Computed values

## Fe$_3$Ni$_3$Pd$_2$ (Cmmm)
DFT-PBEsol results
total magnetic moment per atom: 1.38 μB per atom